Relaxed structures from a DFT study of Cu on Ga's site at the As core of the perfect 60° dislocation in GaAs (F-43m)

They can include metastable forms and reference structures, such as a clean host or a free molecule. Learned potentials proposed many of the starting structures, and made any amorphous part.

The defect in the dipole's cell (As288CuGa287, charge +1, net moment 1 μB), relaxed in r2SCAN:
576
Lattice="18.9511 -19.7375 -0.8986 22.6495 19.7375 0.508 0 0 16.0337" pbc="T T T"
As 24.824 -0.433 -0.214
As 23.018 -3.707 0.021
Ga 18.34 -2.875 0.002
Ga 25.324 -2.869 0.024
Ga 23.186 -6.17 0.146
As 16.097 -3.736 0.084
Ga 11.628 -2.979 0.102
As 20.645 -16.858 0.207
Ga 23.022 -16.018 0.209
As 23.192 -13.554 0.238
As 25.61 -10.269 0.238
Ga 20.934 -9.45 0.222
As 20.879 -6.99 0.163
As 27.961 -6.914 0.216
Ga 16.278 -6.179 0.213
As 30.34 -3.432 0.196
Ga 16.126 -16.041 0.262
As 16.283 -13.587 0.32
Ga 25.555 -12.758 0.262
Ga 18.585 -12.741 0.262
As 18.63 -10.284 0.262
Ga 27.956 -9.432 0.284
Ga 30.304 -5.989 0.28
Ga 14.083 -9.501 0.379
As 14.034 -7.08 0.381
As 11.792 -10.292 0.503
Ga 32.88 -2.738 0.496
Ga 9.496 -6.331 0.593
As 7.18 -7.028 0.705
As 9.481 -3.923 0.694
As 40.433 -0.437 0.66
As 33.507 -0.317 0.737
Ga 35.917 0.443 0.691
As 36.464 2.867 0.834
Ga 5.178 -2.85 0.866
Ga 1.201 0.444 1.047
Ga 32.14 3.968 1.005
Ga 34.448 7.039 0.955
As 5.762 -0.431 1.052
Ga 8.194 0.396 1.107
As 8.839 2.789 1.143
As 29.904 3.11 1.145
As 32.134 6.357 1.057
Ga 27.568 7.08 1.238
Ga 29.826 10.294 1.153
Ga 11.395 3.514 1.295
As 11.313 6.045 1.283
Ga 13.659 6.935 1.342
As 13.662 9.454 1.286
As 27.532 9.504 1.251
Ga 25.333 13.59 1.333
Ga 25.449 3.745 1.419
As 18.403 6.148 1.419
As 25.318 6.191 1.355
Ga 20.709 6.979 1.41
As 20.669 9.442 1.379
Ga 16.006 10.275 1.356
Ga 22.974 10.279 1.35
As 23.03 12.738 1.376
As 16.068 12.764 1.357
Ga 18.427 13.558 1.397
As 25.509 16.045 1.412
As 16.244 2.829 1.483
As 23.213 2.861 1.516
Ga 18.547 3.679 1.508
As 18.626 16.023 1.456
Ga 20.999 16.863 1.462
As 14.385 -0.528 1.552
Ga 16.625 0.37 1.689
Ga 23.624 0.423 1.749
As 21.368 -0.438 1.774
As 28.274 -0.357 1.784
As 19.519 -3.713 2.028
Ga 21.797 -2.879 1.995
As 26.607 -3.654 2.073
Ga 14.93 -2.876 2.065
Ga 28.952 -2.769 2.128
Ga 30.27 0.904 2.07
Ga 19.539 -16.021 2.219
Ga 22.044 -12.731 2.242
As 22.098 -10.266 2.23
Ga 24.429 -9.451 2.233
As 17.425 -7.006 2.219
As 24.393 -6.975 2.168
Ga 19.705 -6.166 2.158
Ga 26.72 -6.134 2.196
As 12.698 -3.749 2.225
As 17.205 -16.886 2.253
As 19.715 -13.563 2.259
Ga 15.188 -12.738 2.338
As 29.119 -10.303 2.312
Ga 17.491 -9.454 2.268
As 31.48 -6.883 2.315
Ga 12.854 -6.189 2.342
As 15.211 -10.304 2.366
Ga 10.644 -9.503 2.521
Ga 33.858 -6.121 2.458
As 34.019 -3.635 2.506
As 10.616 -7.096 2.575
Ga 36.455 -2.862 2.567
Ga 6.084 -6.202 2.738
As 36.977 -0.432 2.683
Ga 39.359 0.418 2.673
As 6.18 -3.769 2.836
Ga 8.481 -3.07 2.774
Ga 32.573 0.73 2.783
Ga 35.465 3.788 2.856
As 35.544 6.211 2.938
As 2.298 -0.414 3.034
As 33.174 3.086 2.978
As 9.112 -0.716 3.082
Ga 4.684 0.439 3.062
As 5.211 2.869 3.106
Ga 7.656 3.631 3.149
Ga 31.001 7.122 3.082
As 30.971 9.527 3.136
Ga 28.764 3.907 3.166
As 7.764 6.12 3.174
As 28.722 6.316 3.225
As 12.68 2.715 3.347
Ga 10.14 6.912 3.264
As 24.117 9.457 3.345
Ga 12.492 10.324 3.271
Ga 26.398 10.308 3.272
As 26.435 12.745 3.317
As 26.601 2.916 3.429
Ga 14.995 3.642 3.447
As 14.882 6.129 3.371
As 21.883 6.159 3.419
Ga 17.208 6.968 3.409
Ga 24.162 7.007 3.363
As 17.183 9.446 3.369
Ga 19.511 10.264 3.383
As 19.576 12.731 3.397
Ga 21.904 13.565 3.39
Ga 24.44 16.892 3.432
Ga 13.212 0.249 3.493
As 19.763 2.857 3.537
Ga 22.038 3.702 3.504
As 22.105 16.024 3.454
As 17.885 -0.441 3.737
Ga 20.149 0.41 3.732
Ga 27.045 0.5 3.736
As 24.824 -0.43 3.795
As 23.017 -3.705 4.028
Ga 18.322 -2.873 4.002
Ga 25.324 -2.867 4.032
As 16.078 -3.747 4.08
As 20.651 -16.859 4.213
Ga 23.03 -16.025 4.214
As 23.195 -13.559 4.246
As 25.612 -10.274 4.248
Ga 20.934 -9.448 4.229
As 20.878 -6.988 4.17
As 27.961 -6.916 4.226
Ga 16.266 -6.185 4.218
Ga 23.185 -6.168 4.154
As 30.34 -3.433 4.204
Ga 16.125 -16.041 4.268
As 16.284 -13.588 4.325
Ga 25.559 -12.766 4.273
Ga 18.584 -12.738 4.267
As 18.63 -10.281 4.267
Ga 27.957 -9.434 4.297
As 13.997 -7.026 4.335
Ga 30.304 -5.99 4.289
Ga 11.663 -3.016 4.338
Ga 14.065 -9.459 4.36
As 11.186 -0.64 4.412
As 11.785 -10.277 4.503
Ga 32.878 -2.74 4.503
Ga 9.476 -6.355 4.613
As 7.166 -7.044 4.721
As 9.486 -3.97 4.736
As 40.445 -0.438 4.664
As 33.505 -0.318 4.743
Ga 35.914 0.443 4.696
As 36.463 2.867 4.84
Ga 5.187 -2.854 4.871
Ga 1.221 0.441 5.046
Ga 32.141 3.973 5.012
Ga 34.447 7.051 4.958
As 5.75 -0.441 5.069
Ga 8.182 0.347 5.077
As 32.134 6.362 5.063
As 8.841 2.757 5.157
As 29.906 3.112 5.152
Ga 27.564 7.076 5.247
Ga 29.818 10.284 5.164
Ga 11.38 3.461 5.307
As 11.321 6.01 5.284
As 13.661 9.448 5.296
As 27.526 9.498 5.26
Ga 25.339 13.59 5.34
Ga 25.446 3.743 5.427
As 18.406 6.153 5.428
As 25.315 6.189 5.363
Ga 13.658 6.927 5.352
Ga 20.712 6.982 5.418
As 20.672 9.445 5.387
Ga 16.005 10.273 5.364
Ga 22.976 10.281 5.357
As 23.034 12.739 5.383
As 16.068 12.761 5.366
Ga 18.428 13.557 5.404
As 25.518 16.043 5.417
As 16.255 2.836 5.497
As 23.21 2.861 5.524
Ga 18.556 3.686 5.518
As 18.628 16.022 5.464
Ga 21.003 16.864 5.468
As 14.449 -0.532 5.645
Ga 16.684 0.389 5.71
As 21.356 -0.438 5.778
As 28.277 -0.355 5.791
Ga 23.616 0.422 5.755
As 19.512 -3.713 6.027
Ga 21.791 -2.879 5.998
As 26.608 -3.653 6.079
Ga 14.942 -2.924 6.084
Ga 28.954 -2.768 6.136
Ga 30.272 0.906 6.077
Ga 19.537 -16.02 6.221
Ga 22.042 -12.73 6.246
As 22.098 -10.265 6.234
Ga 24.428 -9.45 6.238
As 17.42 -7.009 6.222
As 24.394 -6.974 6.173
Ga 19.7 -6.168 6.162
Ga 26.72 -6.132 6.203
As 17.204 -16.888 6.257
As 19.714 -13.563 6.263
Ga 15.184 -12.729 6.333
As 15.202 -10.293 6.346
As 29.122 -10.321 6.319
Ga 17.487 -9.457 6.273
As 31.479 -6.887 6.324
As 12.757 -3.866 6.332
Ga 12.876 -6.276 6.379
Ga 10.64 -9.519 6.534
Ga 33.856 -6.123 6.465
As 34.017 -3.637 6.513
As 10.615 -7.119 6.588
Ga 36.452 -2.864 6.572
As 36.973 -0.433 6.686
Ga 39.354 0.417 6.67
Ga 6.077 -6.206 6.752
Ga 8.472 -3.083 6.792
Ga 32.576 0.73 6.79
As 6.171 -3.773 6.853
Ga 35.465 3.791 6.861
As 35.542 6.214 6.939
As 2.295 -0.415 7.047
As 33.175 3.087 6.984
As 9.08 -0.722 7.138
Ga 4.682 0.435 7.072
As 5.212 2.864 7.116
Ga 30.998 7.115 7.091
As 30.967 9.517 7.145
Ga 7.661 3.613 7.16
Ga 28.762 3.904 7.174
As 7.766 6.107 7.185
As 28.719 6.311 7.233
Ga 10.146 6.884 7.269
Ga 12.49 10.318 7.279
Ga 26.395 10.305 7.281
As 26.43 12.742 7.328
As 12.674 2.707 7.368
As 26.599 2.914 7.436
As 14.881 6.122 7.382
As 21.882 6.159 7.428
Ga 17.208 6.965 7.419
Ga 24.161 7.006 7.372
As 17.182 9.443 7.377
As 24.114 9.456 7.354
Ga 19.51 10.263 7.391
As 19.576 12.73 7.405
Ga 21.905 13.564 7.397
Ga 24.445 16.891 7.437
Ga 13.167 0.251 7.542
As 19.765 2.857 7.548
Ga 14.998 3.636 7.463
Ga 22.039 3.702 7.514
As 22.108 16.023 7.461
Ga 20.156 0.411 7.748
Ga 27.045 0.498 7.741
As 17.892 -0.445 7.762
As 24.824 -0.431 7.799
As 23.018 -3.707 8.03
Ga 18.342 -2.88 8.016
Ga 25.324 -2.868 8.037
As 16.102 -3.752 8.103
As 20.643 -16.858 8.217
Ga 23.021 -16.016 8.215
As 23.19 -13.552 8.25
Ga 20.932 -9.451 8.234
As 20.878 -6.991 8.172
As 27.961 -6.918 8.231
Ga 16.275 -6.195 8.23
Ga 23.185 -6.17 8.159
As 30.341 -3.433 8.212
Ga 16.125 -16.04 8.271
As 16.28 -13.586 8.324
Ga 25.555 -12.763 8.276
Ga 18.583 -12.742 8.273
As 18.628 -10.287 8.27
As 25.61 -10.272 8.253
Ga 27.957 -9.437 8.299
Ga 30.303 -5.991 8.296
Ga 14.08 -9.508 8.372
As 14.028 -7.09 8.355
Ga 11.656 -3.056 8.362
As 11.789 -10.295 8.512
Ga 32.88 -2.738 8.511
As 11.162 -0.687 8.46
Ga 9.474 -6.377 8.625
As 7.163 -7.055 8.73
As 40.423 -0.438 8.666
Ga 35.918 0.444 8.703
As 9.477 -3.993 8.751
As 33.508 -0.317 8.751
As 36.462 2.867 8.846
Ga 5.176 -2.857 8.883
Ga 1.187 0.446 9.04
Ga 32.14 3.966 9.02
Ga 34.446 7.037 8.966
As 5.727 -0.443 9.096
Ga 8.167 0.333 9.134
As 32.133 6.353 9.07
As 8.831 2.744 9.185
As 29.905 3.106 9.159
Ga 29.814 10.274 9.172
Ga 11.37 3.435 9.34
As 11.321 5.992 9.301
Ga 27.562 7.072 9.255
As 13.659 9.442 9.305
As 27.522 9.492 9.269
Ga 25.332 13.586 9.348
Ga 25.446 3.742 9.435
As 18.403 6.147 9.438
As 25.313 6.187 9.372
Ga 13.655 6.92 9.364
Ga 20.709 6.978 9.427
As 20.669 9.441 9.395
Ga 16.003 10.269 9.373
Ga 22.973 10.278 9.366
As 23.029 12.736 9.392
As 16.065 12.758 9.374
Ga 18.424 13.555 9.411
As 25.51 16.039 9.429
As 16.25 2.827 9.513
As 23.211 2.86 9.533
Ga 18.554 3.68 9.53
As 18.621 16.02 9.469
Ga 20.994 16.862 9.47
As 14.415 -0.54 9.689
Ga 16.669 0.377 9.728
As 21.371 -0.441 9.785
As 28.274 -0.358 9.798
Ga 23.625 0.422 9.762
As 19.532 -3.719 10.036
Ga 21.805 -2.881 10.007
As 26.606 -3.655 10.086
Ga 14.959 -2.933 10.103
Ga 28.951 -2.77 10.143
Ga 30.271 0.9 10.084
Ga 19.536 -16.022 10.23
As 22.095 -10.266 10.243
Ga 24.426 -9.45 10.245
As 17.432 -7.021 10.229
As 24.391 -6.975 10.18
Ga 19.709 -6.173 10.17
Ga 26.719 -6.134 10.209
As 17.201 -16.884 10.266
As 19.711 -13.563 10.272
Ga 15.189 -12.749 10.345
Ga 22.041 -12.73 10.255
As 29.119 -10.315 10.323
Ga 17.493 -9.467 10.281
As 31.479 -6.886 10.331
As 12.792 -3.936 10.306
As 15.214 -10.319 10.362
Ga 12.889 -6.34 10.377
Ga 10.64 -9.541 10.542
Ga 33.856 -6.123 10.473
As 34.018 -3.637 10.522
As 10.615 -7.144 10.596
Ga 36.454 -2.863 10.582
As 36.975 -0.432 10.698
Ga 39.357 0.42 10.685
Ga 6.073 -6.218 10.758
Ga 8.468 -3.115 10.807
Ga 32.574 0.728 10.798
As 6.162 -3.783 10.862
Ga 35.464 3.785 10.871
As 2.24 -0.413 11.042
Ga 4.594 0.457 11.047
As 33.173 3.083 10.994
As 35.543 6.207 10.95
As 5.192 2.872 11.116
Ga 30.996 7.104 11.098
As 9.027 -0.747 11.236
Ga 7.643 3.63 11.169
Ga 28.762 3.897 11.182
As 7.758 6.118 11.188
As 28.717 6.304 11.241
As 30.964 9.504 11.152
Ga 10.139 6.894 11.272
Ga 12.49 10.32 11.286
Ga 26.392 10.3 11.289
As 26.424 12.737 11.337
As 12.666 2.695 11.421
As 26.598 2.911 11.445
As 14.876 6.117 11.394
As 21.881 6.158 11.436
Ga 17.205 6.961 11.429
Ga 24.16 7.003 11.38
As 17.178 9.44 11.386
As 24.111 9.453 11.363
Ga 19.507 10.259 11.399
As 19.57 12.726 11.413
Ga 21.897 13.56 11.404
Ga 24.418 16.888 11.436
Ga 14.999 3.631 11.487
Ga 22.039 3.701 11.522
As 22.089 16.02 11.466
As 19.765 2.856 11.559
Ga 13.349 0.299 11.713
Ga 20.169 0.41 11.749
As 17.912 -0.449 11.762
As 24.825 -0.433 11.81
Ga 27.045 0.496 11.751
As 23.02 -3.708 12.044
Ga 18.359 -2.881 12.018
Ga 25.325 -2.87 12.048
As 16.13 -3.768 12.101
As 20.642 -16.858 12.229
Ga 23.018 -16.019 12.227
Ga 20.933 -9.452 12.246
As 20.879 -6.992 12.186
As 27.96 -6.915 12.239
Ga 16.287 -6.209 12.235
Ga 23.186 -6.171 12.17
As 30.339 -3.433 12.22
Ga 16.125 -16.041 12.286
As 16.281 -13.588 12.343
As 23.19 -13.553 12.261
Ga 25.553 -12.758 12.285
Ga 18.584 -12.742 12.285
As 18.629 -10.286 12.285
As 25.609 -10.269 12.261
Ga 27.955 -9.433 12.305
Ga 30.303 -5.99 12.304
Ga 14.087 -9.527 12.382
As 14.043 -7.113 12.362
Ga 11.702 -3.283 12.358
As 11.277 -0.892 12.383
As 11.791 -10.299 12.525
Ga 32.879 -2.739 12.52
Ga 9.467 -6.42 12.633
As 7.151 -7.075 12.737
As 40.429 -0.437 12.684
Ga 35.916 0.443 12.714
As 9.461 -4.038 12.761
As 33.506 -0.318 12.76
Ga 5.141 -2.857 12.872
As 36.463 2.866 12.857
Ga 32.14 3.965 13.03
Ga 34.446 7.033 12.978
As 5.615 -0.424 13.053
Ga 1.197 0.445 13.068
Ga 7.974 0.383 13.107
As 32.133 6.353 13.081
As 8.799 2.748 13.178
As 29.904 3.106 13.169
Ga 29.809 10.257 13.178
As 11.308 6.013 13.301
Ga 27.56 7.064 13.263
As 13.658 9.446 13.312
As 27.516 9.483 13.277
Ga 11.381 3.47 13.399
Ga 25.445 3.738 13.443
As 18.403 6.149 13.447
As 25.311 6.182 13.38
Ga 13.651 6.923 13.375
Ga 20.709 6.978 13.436
As 20.667 9.441 13.404
Ga 16.002 10.27 13.381
Ga 22.971 10.277 13.374
As 23.023 12.734 13.399
As 16.065 12.759 13.383
Ga 18.425 13.555 13.421
Ga 25.324 13.584 13.354
As 25.483 16.039 13.427
As 16.25 2.827 13.529
As 23.21 2.857 13.541
Ga 18.55 3.682 13.539
As 18.623 16.021 13.481
Ga 20.996 16.863 13.485
Ga 16.697 0.372 13.725
As 14.458 -0.495 13.809
As 21.365 -0.44 13.797
As 28.274 -0.358 13.808
Ga 23.622 0.419 13.772
Ga 21.801 -2.881 14.019
As 19.525 -3.716 14.054
As 26.607 -3.654 14.097
Ga 14.988 -2.892 14.067
Ga 30.271 0.901 14.095
Ga 19.537 -16.021 14.243
As 17.429 -7.014 14.248
As 24.392 -6.974 14.192
Ga 19.707 -6.169 14.182
Ga 26.719 -6.134 14.219
Ga 28.952 -2.77 14.153
As 17.203 -16.886 14.279
As 19.713 -13.563 14.284
Ga 22.042 -12.731 14.266
As 22.097 -10.266 14.254
As 29.118 -10.306 14.332
Ga 17.492 -9.462 14.296
Ga 24.427 -9.449 14.255
As 31.479 -6.883 14.34
As 12.867 -3.99 14.32
Ga 15.188 -12.74 14.363
As 15.21 -10.306 14.388
Ga 12.916 -6.386 14.397
Ga 33.856 -6.121 14.482
As 34.018 -3.636 14.531
Ga 10.641 -9.539 14.555
As 10.626 -7.14 14.608
Ga 36.453 -2.863 14.592
As 36.974 -0.432 14.708
Ga 39.355 0.418 14.698
Ga 6.053 -6.238 14.76
Ga 8.376 -3.141 14.774
Ga 32.575 0.728 14.809
As 6.094 -3.809 14.852
Ga 35.465 3.786 14.882
As 11.222 -0.702 14.953
As 33.174 3.084 15.004
As 35.544 6.209 14.963
As 8.811 -0.739 15.072
As 2.272 -0.413 15.07
Ga 4.643 0.452 15.104
As 5.195 2.875 15.132
Ga 30.997 7.108 15.109
Ga 7.638 3.636 15.167
Ga 28.762 3.901 15.191
As 7.759 6.125 15.197
As 30.965 9.509 15.162
As 28.718 6.308 15.25
Ga 10.139 6.907 15.28
Ga 12.49 10.324 15.294
Ga 26.387 10.292 15.297
As 26.409 12.725 15.343
As 12.635 2.659 15.413
As 14.874 6.114 15.398
As 21.88 6.155 15.445
Ga 17.2 6.961 15.436
Ga 24.159 7 15.389
As 17.179 9.442 15.394
As 24.107 9.448 15.372
Ga 19.508 10.261 15.408
As 19.572 12.729 15.423
Ga 21.901 13.563 15.415
As 26.599 2.912 15.454
Ga 14.943 3.612 15.484
Ga 22.039 3.7 15.53
As 22.099 16.022 15.48
Ga 24.432 16.891 15.458
As 19.765 2.855 15.565
Cu 13.259 0.373 15.651
As 17.905 -0.442 15.783
Ga 20.164 0.409 15.765
Ga 27.044 0.497 15.76
